Computed values

Calculations on Mn4PSb2As [Pm] with HSE06 hybrid DFT yield a theoretical band gap of 0.00 eV.